Calculated properties

Compound; Symmetry; Case; Method; Remark; ΔE_sub [eV]
yavapaiite-type BaZrP2O8; -; sulfur at the oxygen position (S_O) (site 2 of 3), 1 out of 32; SevenNet-l3i5+D3(BJ) (machine-learned potential); -; 2.6
As2Se3 (diarsenic triselenide); C2/m; iridium at the arsenic position (Ir_As) (3-fold site), 1 out of 12; SOGGA; doubtful: it includes the strain energy of another functional's geometry; 0.7
η-Fe5Si3; -; lithium at the silicon position (Li_Si), 1 out of 12; r2SCAN; doubtful: the reference from which the result counts may be unsound; 1.6
RuAl6; Cmcm; Pb substituting for Al (site 3 of 3), 1 in 24; OFR2; doubtful: it includes the strain energy of another functional's geometry; 1.9